Calculated properties

rev-vdW-DF2 run on SiO₂ (amorphous, surface OH: 4.1 nm⁻²), band of the bend of OH bonded to Si (mixed with the motion of the slab's own bonds; the higher in wavenumber of 2 such; one mode per cell) at the reacting site before the step O-H* + SiCl4 → O-SiCl3* + HCl, 1.5 nm² cell (remark: not checked against measurements; one small patch, and a learned potential made the glass; less sure, as it couples to atoms that were held) finished: IIR per cell (E ⊥ surface) = 87 km/mol
r2SCAN+rVV10//rev-vdW-DF2 run on reaction Al(Me-amd)Cl* → Al(Me-amd)* + Cl* on Al/Cu-terminated θ-CuAl2(101), Me-amd: N,N'-dimethylacetamidinate (remark: the same calculation in rev-vdW-DF2 missed its lab check) finished: reaction barrier measured from the adsorbed reactant = 0.38 eV
HSE06 on r2SCAN+rVV10 geometries run on bilayer of GaSe-type GaInTe2 (Te-Ga-In-Te from the bottom) on GaSe-type GaInTe2 (Te-In-Ga-Te from the bottom) in AbbA CbbC stacking, sites lettered from the bottom, anions in capitals (remark: not checked against measurements) finished: computed E_gap = 1.47 eV
optB88-vdW//rev-vdW-DF2 run on the reaction AlH(CH3)2* → AlH(CH3)* + CH3* on Al/Ni-terminated NiAl(110) precovered with 7.5 Cl per nm², 0.94 nm² cell (remark: this method puts whole depositions too far uphill; the layer rearranges into a higher form than its reference, and a lower one may exist) finished: reaction energy with each species adsorbed separately = -0.38 eV
LAK on r2SCAN geometries run on low-density non-crystalline InGaZnO₄ (mass density 5.53 g/cm³), Ga atom (bonded to 4 O; 3.05 Å from the defect) at an O vacancy with one H 4.3 Å away (charge +1; as H on metal; the missing O was bonded to 3 Ga and 1 Zn; the metals nearest to the vacant site are Ga at 2.1 Å, Zn at 2.2 Å, Ga at 2.4 Å, Ga at 2.5 Å and Ga at 3.1 Å) (remark: such values missed their lab check; a learned potential made the glass; the structure isn't a minimum in HSE06) finished: ⁷¹Ga C_Q = 14.8 MHz
r²SCAN run on niobium monoarsenide (I4₁md), isolated [100] wire in vacuum, 1.65 nm in diameter,, 42 atoms per repeat, as Nb21As21, 300 K, current along the wire, by projection on atomic spheres (remark: partly reconstructed from the ideal cut; magnetic here, unlike the bulk, perhaps spuriously; its moments gain little, and may vanish with more k-points) finished: ballistic conductance projected onto the under-coordinated atoms, normalised to the total = 62.0 %
transition-state theory on RPBE with r2SCAN+rVV10's prefactor run on a single Pt adatom at an A step (with a square microfacet) of Cu(111) (remark: the same calculation in r2SCAN+rVV10 missed its lab check on barriers; the adatom is metastable, as it's lower once it enters or rearranges the surface; the prefactor is assumed, and may be tenfold off; only a scale, as the barrier is under 3 kT) finished: push-out rate per path for descending the step at 250 °C = 7.3e+10 s⁻¹, push-out rate per path for descending the step at 400 °C = 1.4e+11 s⁻¹
HSE run on C (Fd-3m), Be on C's site, charge -1, spin 1/2, about C3v symmetry, nucleus: C with 4 C at 1.50 to 1.55 Å, 1.5 Å from the atom with the most spin, mean of 3 alike finished: isotropic HFCC for ¹³C = -11.2 MHz, b(¹³C) (where A∥ = a + 2b) = 2.27 MHz, net unpaired spin inside the atomic Voronoi polyhedron = 0.006 electrons, Ns↑ − Ns↓ in the atom's PAW sphere = -0.002 electrons, p-projected spin magnetization within the atom's PAW sphere = -0.002 electrons
rev-vdW-DF2 run on reaction Rh(EtCp)(cod)* + O* → Rh(cod)* + cyclo[C(CH2CH3)(O)CHCHCHCH]* on Rh(111) precovered with 7.6 O per nm², 1.57 nm² cell, cod: 1,5-cyclooctadiene (remark: the layer has a lower arrangement that the search missed; the barrier may be too high, as the path starts above the reactants' lowest state; the layer rearranges into a higher form than its reference, and a lower one may exist; the search may have missed a lower arrangement of the layer; the barrier may be too low, as DFT didn't follow the whole path; a lower path may have been missed; DFT didn't follow the whole path) finished: transition-state Rh–C bond length for the bond being broken = 2.14 Å, C-O separation at the saddle point for the nascent bond = 2.02 Å, imaginary frequency of the transition state (magnitude, rigid slab) = 316 cm^-1, net Bader charge of the adsorbate at the transition state = 0.03 e, zero-point vibrational energy correction to the forward reaction barrier = -0.05 eV
PBEsol on r2SCAN geometries run on zirconium disilicide (Cmcm), substitutional Os impurity at the Si site (Os(Si)), the lowest of the inequivalent sites (remark: not checked against measurements) finished: solution energy of Os relative to bulk Os and bulk Si = 1.52 eV
r²SCAN run on polar orthorhombic (Pca21) HfO2 with S on 3.12% of the anion sites, stress-free, Hf32O62S2 cell, uniform polarization reversal with the polar and spacer layers swapping roles (remark: not checked against measurements) finished: ferroelectric switching barrier = 66.8 meV per formula unit, energy difference between the reversed and initial states at fixed dopant positions = 34.7 meV per formula unit, Ps = ΔP/2 along the c axis = 52.3 μC/cm²
G0W0@ωB97X-D3(BJ)//ωB97X-D3(BJ) run on gaseous W(CO)4(NMe3), name: tetracarbonyl(trimethylamine)tungsten (remark: not checked against measurements) finished: IE of occupied level 19, numbered from the top with degenerate levels merged = 17.7 eV, IE of occupied level 20, numbered from the top with degenerate levels merged = 18.0 eV, IE of occupied level 21, numbered from the top with degenerate levels merged = 18.6 eV, IE of occupied level 22, numbered from the top with degenerate levels merged = 21.3 eV, IE of occupied level 23, numbered from the top with degenerate levels merged = 24.3 eV, IE of occupied level 24, numbered from the top with degenerate levels merged = 30.2 eV
HSE06 + transition-state theory with a kT/h prefactor run on SiO₂ on Si₀.₇₅Ge₀.₂₅(001) with the in-plane lattice parameter of the Si₀.₇₅Ge₀.₂₅ fixed to that of Si, Si dangling bond (backed by two Si and one Ge, a model of the Pb1 centre) near the interface, 1.0 Å into the Si0.75Ge0.25 from interface 1, total charge -1, reaction: Si-H → H in one of that atom's back bonds (remark: one path at one site in one model; a carrier stays in the bands, so the reacting atoms have another charge; this method missed its lab check) finished: log10 of the ZPE-corrected forward rate constant in s⁻¹ at 125 °C = -11.8, log10 of the ZPE-corrected forward rate constant in s⁻¹ at 400 °C = -1.5
HSE06 ΔSCF on r2SCAN+rVV10 geometries run on clean (110) face of SnO₂ in the rutile structure, surface Sn atom (bonded to 5 O, and to N of the adsorbate; 1.3 Å below the adsorbate-free surface's top heavy atom) beside reacted HfCp(NMe2)3 (split into C9H17HfN2 (on O) and C2H6N (on Sn)), coverage 0.78 per nm² (remark: its lab check passed, but had no case like this; its calibration, in a metal, may not carry over; other products may be lower) finished: Sn 3d5/2 core ionization energy (relative to the vacuum level of the surface with no adsorbate, calibrated using one experimental peak) = 492.94 eV
DFT-LDA run on wurtzite GaN co-doped with Be (12.5% of cation sites) and Ge (12.5% of cation sites), stress-free, one quasi-random Ga36Be6Ge6N48 cell, lowest unconstrained path found for polarization reversal in 48 formula units (remark: not checked against measurements) finished: ferroelectric switching barrier = 102.4 meV per formula unit
PBEsol at r2SCAN's lattice run on 4H-carborundum, B–S complex (B(Si)–S(C)), 4H polytype, charge 0, C3v symmetry, atom: the defect's B, with 3 C and 1 S as neighbours finished: Einstein wavenumber ν̃_E in the stiffest direction with the remaining atoms held fixed = 692 cm^-1